Simulation summary

formula, case, theory, remark, result
a-Ga-Zn-O (cation ratio Ga:Zn = 1:5), "Zn atom (bonded to 4 O; 3.00 Å from the defect) at an O vacancy (charge 0; the missing O was bonded to 2 Ga and 1 Zn; nearest metals Ga at 1.6 Å, Ga at 1.8 Å, Zn at 2.5 Å, Zn at 3.0 Å and Zn at 3.4 Å)", r²SCAN, such values missed their lab check; a learned potential made the glass, ⁶⁷Zn C_Q -6.5 MHz; ηQ 0.35
a-In-Zn-O (cation ratio In:Zn = 1:2), "Zn atom (bonded to 4 O; 3.16 Å from the defect) at an O vacancy holding one H (charge +1; as H on metal; the missing O was bonded to 4 Zn; nearest metals Zn at 1.9 Å, Zn at 1.9 Å, Zn at 2.4 Å, Zn at 3.1 Å and Zn at 3.2 Å)", HSE06 on r2SCAN geometries, such values missed their lab check; a learned potential made the glass, ⁶⁷Zn C_Q -23.3 MHz
a-In-Zn-O (cation ratio In:Zn = 1:3), "Zn atom (bonded to 4 O; 3.12 Å from the defect) at an O vacancy (charge +2; the missing O was bonded to 1 In and 3 Zn; nearest metals Zn at 2.3 Å, Zn at 2.3 Å, Zn at 2.5 Å, In at 2.5 Å and Zn at 3.1 Å)", LAK on r2SCAN geometries, such values missed their lab check; a learned potential made the glass; includes a lasting rearrangement of the glass, ⁶⁷Zn C_Q -14.9 MHz
a-In-Zn-O (cation ratio In:Zn = 1:5), "Zn atom (bonded to 4 O; 3.08 Å from the defect) at an O vacancy holding one H (charge -1; as H on metal; the missing O was bonded to 1 In and 3 Zn; nearest metals Zn at 1.6 Å, Zn at 1.9 Å, In at 2.1 Å, Zn at 2.5 Å and Zn at 3.1 Å)", LAK on r2SCAN geometries, "such values missed their lab check; a learned potential made the glass; it may ionize in a larger cell; metals trap two of the electrons, and in HSE06 such forms are almost never as stable as charge +1", ⁶⁷Zn C_Q 19.9 MHz
a-Ga-Zn-O (cation ratio Ga:Zn = 1:1), "Zn atom (bonded to 4 O; to 5 O without the defect; 1.90 Å from the defect) at an O vacancy (charge 0; the missing O was bonded to 1 Ga and 2 Zn; nearest metals Zn at 1.4 Å, Ga at 1.7 Å, Zn at 1.9 Å, Ga at 3.1 Å and Ga at 3.4 Å)", HSE06 on r2SCAN geometries, such values missed their lab check; a learned potential made the glass, ⁶⁷Zn C_Q -11.0 MHz
a-Ga-Zn-O (cation ratio Ga:Zn = 1:2), "Zn atom (bonded to 4 O; 2.06 Å from the defect) at an O vacancy (charge +2; the missing O was bonded to 1 Ga and 2 Zn; nearest metals Zn at 2.1 Å, Zn at 2.1 Å, Ga at 2.5 Å, Zn at 2.9 Å and Zn at 3.3 Å)", LAK on r2SCAN geometries, such values missed their lab check; a learned potential made the glass; includes a lasting rearrangement of the glass, ⁶⁷Zn C_Q 16.5 MHz
amorphous 2:1:3 indium-gallium-zinc oxide, "Zn atom (bonded to 4 O; 3.09 Å from the defect) at two interstitial H from a split H2 (charge 0; as one H on metal and a hydroxyl; the metals nearest to either H are Zn at 1.7 Å, Zn at 1.8 Å, Zn at 2.2 Å, In at 2.6 Å and In at 2.8 Å)", r²SCAN, such values missed their lab check; a learned potential made the glass, ⁶⁷Zn C_Q -19.5 MHz; ηQ 0.86
amorphous In-Ga-Zn oxide (In:Ga:Zn = 5:1:6), "Zn atom (bonded to 3 O and 1 H; to 4 O without the defect; 1.74 Å from the defect) at an O vacancy holding two H (charge +2; as one H on metal and a hydroxyl; the missing O was bonded to 1 In and 2 Zn; nearest metals Zn at 1.9 Å, Zn at 2.0 Å, In at 2.2 Å, Zn at 2.7 Å and Zn at 3.1 Å)", r²SCAN, such values missed their lab check; a learned potential made the glass, ⁶⁷Zn C_Q -30.2 MHz; ηQ 0.18